We ran MACE-MPA-0 (machine-learned potential) on Mn3Ir3Co3Pb2Si in Imm2 (remark: doubtful: it relaxed to a cell whose proportions differ from the given one's by over 8%) and found that its volume is 14.7 A^3/atom.

We ran optB86b-vdW on monoclinic GeSiCSn in Cm and found that its D(E) averaged from about 0.4 eV below to about 0.4 eV above E$_{F}$ is 0.058 states/eV per atom.

We ran hybrid DFT (HSE06) on the (11-20) surface of NiAgCu4Al2 in R3m (6.2 Å film) and found that its calculated electronic band gap is 0.00 eV.

When a substitutional Cd impurity at the Zn site (next to 4 Se) in tetragonal ordered ZnS$_{0.25}$Se$_{0.75}$ in P$\bar{4}$m2 (1-in-16 replacement) is calculated with DFT (PBEsol), the ΔE$_{sub}$ is 0.36 eV.

We ran hybrid DFT (HSE06) on Ta5W4 in I4/mmm and found that its calculated electronic band gap is 0.00 eV.

We ran hybrid DFT (HSE06) on the (010) facet of monoclinic RbInP in C2/m (4.2 Å thick layer) and found that its VBM depth below vacuum is 2.22 eV.

When FrAgS in Cmcm is calculated with DFT (r2SCAN), the harmonic average of the effective mass of holes over crystal directions is 1.092 m0.

When monoclinic Rb$_{3}$As$_{2}$ in C2/c is calculated with N12, the D(E) averaged from about 0.2 eV below to about 0.2 eV above E$_{F}$ is 1.067 states/eV per atom.

When the (001) facet of orthorhombic Hf$_{2}$N in Pnnm (4.8 Å thick layer) is calculated with DFT (PBEsol), the electron work function is 3.59 eV.

We ran DFT-LDA on hexagonal Hf$_{4}$GePN$_{2}$ in P$\bar{6}$m2 (remark: doubtful: it includes the strain energy of another functional's geometry) and found that its formation enthalpy is -1.55 eV atom⁻¹.

We ran HSEsol on the (110) surface of NbRh in Pmma (5.1 Å film) and found that its electron work function is 4.08 eV.

When the (0001) surface of MoGe2 in P6222 (11.2 Å film) is calculated with MS0, the electron work function is 4.30 eV.

We ran DFT (PBEsol) on the (101) facet of tetragonal Sr$_{3}$Au$_{2}$Sn in P4/mmm (7.2 Å thick layer) and found that its electron work function is 3.17 eV.

We ran DFT (r2SCAN) on triclinic Zr$_{3}$Pd$_{4}$Sb$_{4}$ in P1 and found that its D(E) averaged from about 0.4 eV below to about 0.4 eV above E$_{F}$ is 0.311 states/eV per atom.

When tetragonal VW$_{2}$B$_{2}$ in P4/mbm is calculated with hybrid DFT (HSE06), the D(E) averaged from about 0.4 eV below to about 0.4 eV above E$_{F}$ is 0.326 states/eV per atom.

When a neutral O vacancy (next to 4 In) in In4SnO8 in C2/m (26-atom cell, from the pure elements) is calculated with optB88-vdW, the energy of formation is 3.83 eV.

When a substitutional Bi impurity at the Te site (site 5 of 5) in monoclinic ordered Mg$_{0.2}$Hg$_{0.8}$Te in Cm (1-in-15 replacement) is calculated with vdW-DF, the calculated energy gap between occupied and unoccupied states is 0.000 eV.

When a neutral Se-on-Ge antisite defect (site 1 of 4) in triclinic ordered Sn$_{0.5}$Ge$_{0.5}$Se$_{0.125}$Te$_{0.875}$ in P1 (relative to the pure elements, supercell of 32 atoms) is calculated with DFT (r2SCAN), the energy of formation is 0.98 eV.

We ran AM05 on Ba2Au3Sn4Ge in P-4m2 and found that its D(E) averaged from about 0.4 eV below to about 0.4 eV above E$_{F}$ is 0.374 states/eV per atom.

When rhombohedral ordered In$_{0.5}$Ga$_{0.5}$As in R3 is calculated with DFT (PBEsol), the calculated energy gap between occupied and unoccupied states is 0.000 eV.

We ran PET-OMat-S (machine-learned potential) on the (101) surface of UBi2 in P4/nmm (7.9 Å film) (remark: not the ground state) and found that its surface energy γ is 0.66 J m⁻².

When the (11$\bar{2}$0) facet of rhombohedral PrAlH$_{6}$ in R$\bar{3}$m (15.7 Å thick layer) is calculated with hybrid DFT (HSE06), the largest local spin magnetic moment μ$_{spin}$ is 1.901 Bohr magnetons.

We ran DFT (r2SCAN) on LiInSe2 in I41/amd (remark: doubtful: it includes the strain energy of another functional's geometry) and found that its formation enthalpy is -0.95 eV atom⁻¹.

When a neutral Zr-on-Sb antisite defect (5-fold site) in orthorhombic ZrInSb$_{2}$ in Amm2 (relative to the pure elements, supercell of 24 atoms) is calculated with BLYP (remark: doubtful: it includes the strain energy of another functional's geometry), the energy of formation is 1.57 eV.

We ran HSEsol on the (11$\bar{2}$0) facet of rhombohedral Sc$_{2}$Te$_{3}$ in R$\bar{3}$ (7.0 Å thick layer) and found that its EA is 4.38 eV.

We ran CHGNet 0.3.0 (machine-learned potential) on the (100) facet of tetragonal Fe$_{2}$Co$_{2}$Ni in I4mm (7.4 Å thick layer) and found that its surface energy γ is 1.58 J m⁻².

When the (100) facet of tetragonal NaAg$_{2}$Cl$_{3}$ in I4/mmm (9.7 Å thick layer) is calculated with DFT (r2SCAN), the EA is 3.48 eV.

We ran r²SCAN+rVV10 on tetragonal ReNi$_{4}$ in I4/m and found that its D(E) averaged from about 0.4 eV below to about 0.4 eV above E$_{F}$ is 0.800 states/eV per atom.

When a substitutional Co impurity at the vanadium site (12-fold site) in tetragonal V$_{3}$B$_{2}$ in P4/mbm (1-in-18 replacement) is calculated with DFT (r2SCAN), the ΔE$_{sub}$ is 0.59 eV.

We ran r²SCAN+SOC on a substitutional Ga impurity at the Ge site in orthorhombic TiCoGe in Pnma (1-in-8 replacement) (remark: doubtful: it includes the strain energy of another functional's geometry) and found that its ΔE$_{sub}$ is 0.55 eV.

When a substitutional Te impurity at the Al site in Rh2O3(II)-type Al$_{2}$O$_{3}$ (with 12.5% tellurium) is calculated with optB88-vdW (remark: doubtful), the net spin magnetisation per cell is 0.124 Bohr magnetons and the largest local spin magnetic moment μ$_{spin}$ is 0.053 Bohr magnetons.

When monoclinic Co$_{4}$Ag$_{4}$Cu$_{3}$Ru in Cm is calculated with hybrid DFT (HSE06) (remark: doubtful: it includes the strain energy of another functional's geometry), the mixing energy relative to CoAgCu and CoAgRu in the P2/m structure is 17.33 meV atom⁻¹.